Calculated properties

PBEsol, with HSE06's band energies predicts that monoclinic Al5As3Se3 (Cm) (carriers: both) (remark: not converged) has a μ_h (best axis, full matrix elements) of 23 cm²/(V s).

PBEsol, with HSE06's band energies gives orthorhombic Ga2AlN3 (Cmc21) (carriers: holes) a μ_h (best axis, full matrix elements) of 42 cm²/(V s), a weighted hole mobility μ(m*_DOS/m_e)^(3/2) of 160 cm²/(V s), a momentum scattering time of holes of 40 fs, a magnitude of the thermoelectric power α for hole doping of 10¹⁸ cm⁻³ within that model of 600 μV/K, a ρ_acoustic/ρ_total for holes, to the nearest 5% of 40 % and a m*_DOS,h (HSE06 bands) of 2.51 m₀.

PBEsol, with HSE06's band energies predicts that tetragonal MgHgTe2 (I-42d) (carriers: holes) has a μ_h (best axis, full matrix elements) of 57 cm²/(V s), a basal-plane hole mobility (tetragonal, trigonal or hexagonal crystal) of 57 cm²/(V s), a μ_h along c (tetragonal, trigonal or hexagonal) of 57 cm²/(V s), a weighted hole mobility μ(m*_DOS/m_e)^(3/2) of 47 cm²/(V s), a momentum scattering time of holes of 22 fs and a magnitude of the thermoelectric power α for hole doping of 10¹⁸ cm⁻³ within that model of 470 μV/K.

PBEsol, with HSE06's band energies predicts that orthorhombic Al5As3Se2S (Pmm2) (carriers: both) has a μ_h (best axis, full matrix elements) of 180 cm²/(V s), a weighted hole mobility μ(m*_DOS/m_e)^(3/2) of 97 cm²/(V s), a momentum scattering time of holes of 20 fs, a magnitude of the thermoelectric power α for hole doping of 10¹⁸ cm⁻³ within that model of 440 μV/K, a ρ_acoustic/ρ_total for holes, to the nearest 5% of 15 % and a m*_DOS,h (HSE06 bands) of 1.13 m₀.

PBEsol, with HSE06's band energies gives orthorhombic Mg2CdSe3 (Cmc21) (carriers: holes) a μ_h (best axis, full matrix elements) of 21 cm²/(V s), a weighted hole mobility μ(m*_DOS/m_e)^(3/2) of 46 cm²/(V s), a momentum scattering time of holes of 15 fs, a magnitude of the thermoelectric power α for hole doping of 10¹⁸ cm⁻³ within that model of 530 μV/K, a ρ_acoustic/ρ_total for holes, to the nearest 5% of 10 % and a m*_DOS,h (HSE06 bands) of 1.74 m₀.

PBEsol, with HSE06's band energies predicts that trigonal Mg2Al2Se4S (P3m1) (carriers: holes) has a μ_h (best axis, full matrix elements) of 36 cm²/(V s), a hole mobility μ_h in the ab plane of 36 cm²/(V s), a μ_h along c (tetragonal, trigonal or hexagonal) of 0.0 cm²/(V s), a weighted hole mobility μ(m*_DOS/m_e)^(3/2) of 31 cm²/(V s), a momentum scattering time of holes of 12 fs and a magnitude of the thermoelectric power α for hole doping of 10¹⁸ cm⁻³ within that model of 430 μV/K.

PBEsol, with HSE06's band energies predicts that tetragonal copper aluminum disulfide (P-4m2) (carriers: holes) has a μ_h (best axis, full matrix elements) of 68 cm²/(V s), a basal-plane hole mobility (tetragonal, trigonal or hexagonal crystal) of 54 cm²/(V s), a μ_h along c (tetragonal, trigonal or hexagonal) of 68 cm²/(V s), a μ_W for holes of 97 cm²/(V s), a momentum scattering time of holes of 38 fs and a magnitude of the thermoelectric power α for hole doping of 10¹⁸ cm⁻³ within that model of 520 μV/K.

PBEsol, with HSE06's band energies gives tetragonal barium peroxide (I4/mmm) (carriers: holes) a μ_h (best axis, full matrix elements) of 3 cm²/(V s), a basal-plane hole mobility (tetragonal, trigonal or hexagonal crystal) of 1 cm²/(V s), a μ_h along c (tetragonal, trigonal or hexagonal) of 3 cm²/(V s), a weighted hole mobility μ(m*_DOS/m_e)^(3/2) of 17 cm²/(V s), a momentum scattering time of holes of 3 fs and a magnitude of the thermoelectric power α for hole doping of 10¹⁸ cm⁻³ within that model of 660 μV/K.